First-principles data

monoclinic MnSnS$_{3}$ [P2$_{1}$/m] by rev-vdW-DF2 => mean distance from Mn to its 4 nearest neighbours 2.392 Å